Computed values

As measured, NbN (phase not stated) has a work function of 3.92 eV.
Q: What does LDA give for the (11-20) face of WC-type niobium(III) nitride (slab thickness = 10.3 Å)?
A: The work function is 4.32 eV.

Q: What does PBE give for In substituting for Si in Mo3Si in Fm-3m (1 in 8)?
A: The density of states within about 0.4 eV of the Fermi level is 0.780 states/eV per atom.

Task: estimate the PBEsol result for the (001) face of VHfO<sub>4</sub> in P2<sub>1</sub>/c (slab thickness = 5.1 Å).
Answer: surface energy 1.09 J/m2

Q: What does PBEsol give for a neutral Se interstitial in RuSeTe in Pmn21 (24-atom cell, from the pure elements) (remark: doubtful: it includes the strain energy of another functional's geometry)?
A: The defect formation energy is 3.85 eV.

Q: What does LDA give for a 2D sheet of CdCl2-type cobaltous chloride in R-3m (5-layer stack)?
A: The net moment is 1.00 μB/atom.

Task: estimate the PW91 result for a neutral vacancy on the Sn sublattice in SnMg<sub>2</sub>SiN<sub>4</sub> in I-4 (32-atom cell, μ<sub>i</sub> = μ<sub>i</sub>(pure element)) (remark: doubtful: it includes the strain energy of another functional's geometry).
Answer: defect formation energy 6.66 eV

Q: What does LDA give for C incorporated on the N sublattice (site 1 of 2) in β-trisilicon tetranitride (1 out of 16) (remark: doubtful: it includes the strain energy of another functional's geometry)?
A: The substitution energy is 4.62 eV.

Q: What does MACE-MPA-0 (machine-learned potential) give for Al3PAsSb in P3m1?
A: The volume is 24.2 Å³/atom.